DFT results

Task: estimate the r²SCAN result for Al6PtCa (space group P4/mmm, #123).
Answer: volume 19 Å³/atom

Q: What does r²SCAN give for a (100) slab of Mn3Cu2O8 (space group C2/m, #12)?
A: The surface energy is 0.6 J/m2.

Q: What does r²SCAN give for Fe3YSr2O8 (space group P4/mmm, #123)?
A: The shear modulus is 72 GPa and the Young's modulus is 185 GPa.

Task: estimate the r²SCAN result for Nb2Ti2C3 (space group C2/m, #12).
Answer: energy of formation -0.8 eV/atom

Task: estimate the HSE06 result for chalcopyrite copper aluminium ditelluride.
Answer: calculated least direct gap 2.22 eV, density 5.19 g/cm³ and energy above competing phases -71 meV/atom
Measurements on it find a band gap of 2.06 eV (chalcopyrite, 300 K) and a density of 5.5 g/cm³ (chalcopyrite).

Q: What does r²SCAN+rVV10 give for PuTe3 (space group Cmcm, #63)?
A: The exfoliation energy is 22.8 meV/Å².

Task: estimate the r²SCAN result for a neutral Hf vacancy (V_{Hf}) in Hf3Sr4GeO12 (space group P-1, #2).
Answer: change of the net moment by a vacancy 0.00 μB

Task: estimate the the study of a defect (r²SCAN+rVV10, against HSE06's band edges) result for Pd on In's site in CuAu-ordered InGaSb2 (space group P-4m2).
Answer: defect's formation energy in mid-gap, under the growth that favours it 1.61 eV

Q: What does the study of adsorption in HSE06+D4 (starting from r²SCAN's structures) give for the (100) surface of rock-salt CaS (space group Fm-3m)?
A: The adsorption energy of H by HSE06+D4 is 1.97 eV.

Q: What does r²SCAN give for InNi2Sc2 (space group P4/mbm, #127)?
A: The energy of the cheapest swap of two unlike atoms is 1.55 eV.

Q: What does r²SCAN give for V3BiSr2O11 (space group P-1, #2)?
A: The density is 4.82 g/cm³, the energy above competing phases is -1 meV/atom and the cohesive energy is 5.72 eV/atom.

Task: estimate the r²SCAN+rVV10 result for a (001) slab of HgCu2GeTe3Se (space group Cm, #8).
Answer: surface energy 0.5 J/m2